| crystal | case | functional | remark | result |
|---|---|---|---|---|
| reaction cymene* → cyclo[C(CH(CH2)(CH3))CHCHC(CH3)CHCH]* + H* on Ru(10-15) | cymene: p-cymene | r2SCAN+rVV10//rev-vdW-DF2 | the same calculation in rev-vdW-DF2 missed its lab check | energy barrier for the surface reaction from the adsorbed initial state 0.48 eV; E$_{TS}$ relative to the gas-phase reactant -2.93 eV |
| SiBr* → Br* + Si* on Mo(110) | - | RPBE//rev-vdW-DF2 | the saddle is mainly another motion than the bond's breaking | energy barrier for the surface reaction from the adsorbed initial state 0.38 eV |
| elementary step CF$_{3}$C(O)$_{2}$CHC(CF$_{3}$)O* + * → CHC(CF$_{3}$)O* + CF$_{3}$C(O)O* on Rh(111) | - | r2SCAN+rVV10//rev-vdW-DF2 | the same calculation in rev-vdW-DF2 missed its lab check; the slab's lower magnetic state isn't used | energy barrier for the surface reaction from the adsorbed initial state 0.49 eV |
| CH$_{2}$N* → CH$_{2}$* + N* on the Si/Ti-terminated C54-TiSi$_{2}$(131) surface (lattice parameters a < b < c) | - | rev-vdW-DF2 | this method missed its lab check | energy barrier for the surface reaction from the adsorbed initial state 1.38 eV |